{"compound": "tetragonal rutile tin dioxide", "system": "Hg_Sn, in its lowest form at each charge", "method": "DD-r2SCAN", "remark": "the supercell may bias an open shell's anisotropy; not checked against measurements", "∂E^f/∂ε_biax, (001) plane, tensile ε > 0, q = +1, EF = VBM [meV/%]": 53, "strain derivative of the defect formation energy under uniaxial tension along [100], charge state +1, Fermi level at the VBM [meV/%]": 11}
{"compound": "monoclinic gallium oxide", "system": "Be_Ga–Fe_Ga, charge -1, spin 5/2, on the Ga site with 4 O at a mean 1.84 Å and the Ga site with 6 O at a mean 2.00 Å, about C1 symmetry, nucleus: O with 2 Ga at 1.83 Å and 1 Fe at 1.97 Å, 1.97 Å from the atom with the most spin", "method": "HSE06", "isotropic hyperfine parameter a for ¹⁷O [MHz]": -16.0, "anisotropic part b of the ¹⁷O hyperfine interaction (A∥ = a_iso + 2b) [MHz]": -2.08, "¹⁷O quadrupole coupling constant [MHz]": 5.99, "asymmetry parameter η": 0.18, "Voronoi spin population of the atom [electrons]": 0.102, "local s-channel spin population (PAW-sphere projection) [electrons]": 0.009}
{"compound": "rhombohedral YOF", "space_group": "R-3m", "system": "N on O's site", "method": "r2SCAN with HSE06 band edges", "remark": "such peaks were too low in GaN; this method missed its lab check on levels", "Eem (radiative e⁻ capture, initial charge 0) [eV]": 2.91}
{"compound": "magnesium oxide", "system": "Na_Mg–H_i, charge 0, Cs symmetry, local vibrational mode: the highest of 3, mainly a stretch of O-H", "method": "r2SCAN", "proportion of the vibrational mode's kinetic energy localised on the hydrogen of the defect": 0.94, "fraction of the mode's kinetic energy on one O atom 0.96 Å from the defect H atom": 0.06, "vibration angle of the defect's H atom from a ⟨111⟩ direction [°]": 14}
{"compound": "TiCpCl3 adsorbed on Al-terminated γ-TiAl(110) precovered with 17.5 Al per nm²", "system": "1.37 nm² cell", "method": "rev-vdW-DF2", "remark": "an adsorbed state may be short-lived", "smallest bond length between Ti of the adsorbate and Al of the surface [angstrom]": 2.81, "smallest bond length between Cl of the adsorbate and Al of the surface [angstrom]": 2.26, "d_max(Ti-C) within the adsorbate [angstrom]": 2.42, "adsorbate C–C bond length [angstrom]": 1.42, "d_max(Ti-Cl) within the adsorbate [angstrom]": 2.57}
{"compound": "orthorhombic Hf0.5Zr0.5O2(100) on amorphous SiO2", "system": "Hf atom (bonded to 6 O at 1.98 to 2.41 Å and 2 F at 2.09 to 2.35 Å; bonded to the added F; 1.4 Å into the orthorhombic Hf0.5Zr0.5O2 from the interface) at an O vacancy with added 2 F (charge +2; 0.3 Å into the orthorhombic Hf0.5Zr0.5O2 from the interface) in a stack", "method": "HSE06 ΔSCF", "remark": "atoms' shifts narrowly missed their lab check; one small model of the interface; the alloy is an ordered stand-in; the defect has rebonded away from its first site; the frozen core made Hf's shifts 21% too large in test molecules", "chemical shift of the Hf 4f line relative to its mean in defect-free orthorhombic Hf0.5Zr0.5O2 [eV]": 1.41}
{"compound": "amorphous Ta2O5 surface with OH at an areal density of 4.7 nm⁻²", "system": "Cl atom (no bond to the surface; accepting 3 H bonds from O) of reacted SiCl4 (split into Cl3Si (on O) and Cl (with no bond to the surface)), coverage 0.79 per nm²", "method": "PBEsol ΔSCF on r2SCAN+rVV10 geometries", "remark": "its lab check passed, but had no case like this; one small patch, and a learned potential made the glass; the surface is metastable, as it has a lower form; other products may be lower", "Cl 2p3/2 BE (vs. E_vac of the adsorbate-free surface, one-point calibration to experiment) [eV]": 201.69}
{"compound": "α-cristobalite SiO2(101) slab bearing 4.9 single silanols (≡Si-OH) per square nanometer of surface", "system": "band of the Si-O stretch of OH bonded to Si (mixed with the motion of the slab's own bonds; 4 modes per cell) at the reacting site before the step Mg-O-H* + HfCl4 → Mg-O-HfCl3* + HCl (earlier: MgCp2 binds at O-H and loses Cp as CpH, then H2O replaces the grafted group's Cp with OH, releasing CpH), 1.6 nm² cell", "method": "r2SCAN+rVV10", "remark": "not checked against measurements; other bonds also changed, which the equation doesn't show", "IR intensity per cell with the field normal to the surface [km/mol]": 360}
{"compound": "bilayer of GaSe-type Ga2SeTe (Te-Ga-Ga-Se from the bottom) on SnSe2 midway between AbC AccA and AbC BaaB stacking", "system": "sites lettered from the bottom, anions in capitals, strained to a common lattice", "method": "optB86b-vdW", "remark": "not checked against measurements; rough, as the gap is nearly or fully closed; sensitive to the choice of valence shells", "energy relative to AbC AccA stacking [meV per unit cell]": 27.38, "perpendicular distance between facing atomic planes of neighbouring layers [angstrom]": 3.329}
{"compound": "regular Ge-Ge bond with an added N atom near the GeO2/Ge(001) interface", "system": "1.1 Å into the Ge from interface 1", "method": "TASK", "remark": "one site in one model; the defect moves or rebonds away from this site; a nearby site is lower; a lower state of another sort isn't counted; includes a wider rearrangement of the stack; the same calculation in HSE06 missed its lab check", "(+1/-1) charge transition level above the Ge VBM [eV]": 0.15}
{"compound": "oxygen vacancy near the interface of a HfO2/SiO2 bilayer on (001)-oriented Si0.75Ge0.25 strained to the lattice parameter of Si", "system": "0.9 Å into the amorphous SiO2 from interface 1, the upper (001) face of Si0.75Ge0.25 against SiO2", "method": "HSE06", "remark": "one site in one model; shallow levels aren't counted", "charge state with the lowest formation energy at every Fermi level in the Si0.75Ge0.25 gap [e]": 0.00}
{"compound": "fivefold site on the (01-12) surface of GaF3", "system": "ligand transfer F* + SiCl4 → Cl* + SiFCl3, which hands Cl to a top Ga atom (originally bonded to 5 F), 2.01 nm² cell", "method": "rev-vdW-DF2//r2SCAN+rVV10", "remark": "not checked against measurements", "energy of the deepest minimum found relative to the separated reactants [eV]": -1.46, "ΔE_rxn from the most strongly bound state found to the separated products [eV]": 0.74}
{"compound": "the gas-phase ion-pair formation e⁻ + MnCp(CO)2(OH2) → MnCp(CO)(OH2)⁻ (as loosely held pieces) + CO⁺ + e⁻", "method": "B2GP-PLYP-D3(BJ)//ωB97X-D3(BJ)", "remark": "not checked against measurements; the double hybrid and the other functionals disagree", "thermodynamic threshold (T = 0 K) [eV]": 15.98}
{"compound": "InSb (F-43m) with Be replacing 1.56% of the In atoms (2.3×10²⁰ cm⁻³)", "system": "periodic array of neutral dopants, at the undoped r2SCAN+rVV10 lattice, no spin-orbit coupling", "method": "r2SCAN", "remark": "the same calculation in HSE06 missed its lab check", "absorption-edge blueshift [eV]": 0.268, "hole optical effective mass [mₑ]": 0.370, "unscreened plasma energy ħω_p [eV]": 0.917}
{"compound": "gallium arsenide", "space_group": "No. 216", "system": "Fe on Ga's site at the As core of the perfect 60° dislocation, Burgers vector 1/2⟨110⟩, line along ⟨110⟩, glide plane (111), core structure: glide set, with a 5/7 ring and a single period, one defect per 16.0 Å of line", "method": "HSE06 on r2SCAN geometries", "remark": "the same calculation in r2SCAN missed its lab check in Si", "Eb to the dislocation (q = 0, Eb > 0 attractive) [eV]": 0.37}
{"compound": "Si3Ge (P-4m2) with In on 0.521% of the Si sites (1.9×10²⁰ cm⁻³)", "system": "ordered alloy, periodic array of neutral dopants, site beside 2 Si and 2 Ge, at the undoped r2SCAN lattice, site symmetry mm2, no spin-orbit coupling", "method": "LAK on r2SCAN geometries", "remark": "the same calculation in HSE06 missed its lab check; another form is close in energy, and other methods may prefer it", "computed band-gap change ΔEg for jellium hole doping of the pure host to the same carrier concentration [eV]": 0.004, "m*_opt (undoped host + jellium, same hole concentration) [mₑ]": 0.329, "bare plasma energy of the undoped host with the same number of holes in jellium [eV]": 0.889}
{"compound": "amorphous Ga-Zn oxide (Ga:Zn = 1:5)", "system": "O atom (neighbours Ga at 1.84 Å (which has 4 O), Zn at 1.88 Å (4 O), Zn at 1.91 Å (4 O)), defect-free, quenched sample 4", "method": "r2SCAN ΔSCF", "remark": "not checked against measurements; a learned potential made the glass", "oxygen 1s core-level binding energy minus its mean value in the film without defects [eV]": 0.05}
{"compound": "amorphous In-Zn oxide (In:Zn = 1:3)", "system": "O atom (bonded to 4 Zn; 3.41 Å from the defect) at an O vacancy (charge 0; the missing O was bonded to 1 In and 3 Zn; nearest metals Zn at 1.6 Å, Zn at 1.8 Å, Zn at 1.8 Å, In at 2.6 Å and Zn at 3.1 Å)", "method": "LAK on r2SCAN geometries", "remark": "such values missed their lab check; a learned potential made the glass", "electric quadrupole coupling constant C_Q of the O-17 nucleus [MHz]": -2.06}
{"compound": "Sn-doped polar orthorhombic ZrO2 (Pca2₁) with Sn on 6.25% of cation sites", "system": "(001) film at +2% biaxial strain, one quasi-random Zr30Sn2O64 cell", "method": "r2SCAN+rVV10", "effective CN of Sn": 5.9, "average bond distance of Sn to its bonded neighbors [angstrom]": 2.091, "effective CN of Zr": 6.5, "average bond distance of Zr to its bonded neighbors [angstrom]": 2.152, "effective CN of O": 3.3, "average bond distance of O to its bonded neighbors [angstrom]": 2.149}
{"compound": "bare θ-TaN(0001), ending in Ta", "system": "Cl atom (bonded to 3 Ta of the surface; one of 3 alike) of reacted MoCl5 (split into Cl2Mo (on Ta) and 3 × Cl (on Ta)), coverage 1.12 per nm²", "method": "r2SCAN ΔSCF on r2SCAN+rVV10 geometries", "remark": "not checked against measurements; the surface is metastable, as it has a lower form; other products may be lower", "Cl 2p3/2 binding energy shift relative to Cl bonded to H in gas-phase HCl (work function of the adsorbate-free surface added) [eV]": -2.15, "Cl 2p3/2 BE shift, initial-state part (adsorbate-free surface WF added, reference: Cl bonded to H in gas-phase HCl) [eV]": 1.99, "electronic relaxation part of the work-function-corrected chlorine 2p3/2 XPS shift vs. Cl attached to H in HCl vapour (Φ of the adsorbate-free surface added) [eV]": -4.14}
{"compound": "amorphous phase of In-Ga-Zn-O with 3:2:1 cation stoichiometry", "system": "O atom (bonded to 2 In and 1 Ga at 1.93 to 2.18 Å), defect-free, quenched sample 3", "method": "r2SCAN with semicore states", "remark": "such values missed their lab check; a learned potential made the glass", "electric quadrupole coupling constant C_Q of the O-17 nucleus [MHz]": -3.53}
{"compound": "tungsten mononitride", "space_group": "No. 221", "system": "diffusion of interstitial carbon, on the way C takes a site of N and pushes that atom out, at the highest saddle for diffusion in three dimensions, C next to 1 N", "method": "r2SCAN", "Bader charge on C [e]": -0.33, "volume of the C atom's Bader basin [Å^3]": 6.7}
{"compound": "cubic Y2O3", "space_group": "Ia-3", "system": "Hf on Y's site next to a vacancy of Y, in its lowest form at each charge", "method": "DD-r2SCAN", "remark": "not checked against measurements", "lowest principal elastic dipole moment at charge -2 and EF = Ev (positive sign: defect expands the lattice) [eV]": -3.6, "P2 (principal elastic dipole components ordered P1 ≤ P2 ≤ P3, positive = expansive), q = -2, EF = E_VBM [eV]": 0.8, "highest principal component of the elastic dipole tensor, P_max (charge state -2, Fermi level at the valence band maximum, positive for expansion of the host) [eV]": 9.8}
{"compound": "amorphous phase of In-Ga-Zn-O with 1:1:2 cation stoichiometry", "system": "Zn atom (bonded to 4 O; 3.79 Å from the defect) at an O vacancy holding one H (charge -1; as H on metal; the missing O was bonded to 1 In, 1 Ga and 1 Zn; nearest metals Ga at 1.7 Å, In at 2.2 Å, Zn at 2.4 Å, Zn at 3.1 Å and Zn at 3.2 Å)", "method": "HSE06 on r2SCAN geometries", "remark": "such values missed their lab check; a learned potential made the glass; it may ionize in a larger cell; metals trap two of the electrons, and in HSE06 such forms are almost never as stable as charge +1", "QCC C_Q for Zn-67 [MHz]": -9.8}
{"compound": "reaction Ir(EtCp)(chd)* → Ir(cyclo[CH2CHCHCHCHCH])(EtCp)* + H* on Ir(211) precovered with 7.7 NH per nm²", "system": "1.82 nm² cell, chd: 1,3-cyclohexadiene", "method": "optB88-vdW//rev-vdW-DF2", "remark": "the same calculation in rev-vdW-DF2 missed its lab check on clean surfaces' barriers", "transition-state energy relative to the gas-phase reactant [eV]": -1.04}
{"compound": "Ga-Zn-O in the amorphous phase (Ga:Zn at. ratio 5:1)", "system": "O atom (bonded to 3 Ga at 1.91 to 2.05 Å), defect-free, quenched sample 4", "method": "LAK on r2SCAN geometries", "remark": "such values missed their lab check; a learned potential made the glass", "electric quadrupole coupling constant C_Q of the O-17 nucleus [MHz]": 4.39}
{"compound": "monoclinic zirconia", "space_group": "No. 14", "system": "O_i, net spin 1 μB at charge -1 and 0 μB at charge -2", "method": "HISS", "remark": "one charge is never the lowest (negative U); the host also self-traps holes; such values missed their lab check", "Eem for hole capture at q = -2 (vertical, if radiative) [eV]": 0.87, "vertical hole photoionization energy of the defect in charge state -1 [eV]": 4.59}
{"compound": "reaction Ru(Cp)* → Ru(cyclo[CCHCHCHCH])* + H* on Al/Ru-terminated RuAl(110)", "method": "optB88-vdW//rev-vdW-DF2", "remark": "the same calculation in rev-vdW-DF2 missed its lab check", "forward activation barrier from the adsorbed reactant [eV]": 1.14}
{"compound": "clean (0001) surface of ruthenium", "system": "C atom (bonded to H and 2 C, and to Ru of the surface) of intact adsorbed 2,2,6,6-tetramethyl-3,5-heptanedione (enol), coverage 0.63 per nm²", "method": "r2SCAN+rVV10", "interatomic distance between bonded C and H atoms [angstrom]": 1.09, "shortest C–C bond [angstrom]": 1.45, "largest bonded C–C distance [angstrom]": 1.47, "C–Ru bond length to the surface [angstrom]": 2.28, "vertical distance above the highest heavy atom of the adsorbate-free surface [angstrom]": 2.1}
{"compound": "single Y atom on free-standing monolayer 1H-MoS2 doped with O at both S sites of one column", "method": "RPBE on r2SCAN+rVV10 geometries", "remark": "not checked against measurements", "through-plane migration barrier across the sheet from the deepest site [eV]": 4.58}
{"compound": "elementary step SiCl2CH3* → SiClCH3* + Cl* on the Si-terminated (210) surface of HfSi (cell with b < c < a)", "method": "rev-vdW-DF2", "remark": "this method missed its lab check", "forward activation barrier from the adsorbed reactant [eV]": 0.09}
{"compound": "amorphous phase of In-Ga-Zn-O with 1:3:2 cation stoichiometry", "system": "Zn atom (bonded to 5 O; to 4 O without the defect; 3.75 Å from the defect) at interstitial H (charge -1; as H on metal; nearest metals Ga at 1.8 Å, Zn at 1.8 Å, Zn at 2.8 Å, In at 2.9 Å and Ga at 3.1 Å)", "method": "HSE06 on r2SCAN geometries", "remark": "such values missed their lab check; a learned potential made the glass; usually not the lowest form at this charge", "QCC C_Q for Zn-67 [MHz]": 22.9}